Computed values

CaO2 (space group C2/c, #15) (at T = 300 K) was studied in r²SCAN, where its frequency below which heat is carried in 100 nm grains (50%) equals 150 cm-1 and its frequency below which heat is carried in 100 nm grains (90%) equals 272 cm-1.

OsSbS (space group P21/c, #14) was studied in r²SCAN, where its mean on site force constant (Os) equals 333 N/m, its mean on site force constant (Sb) equals 221 N/m and its mean on site force constant (S) equals 229 N/m.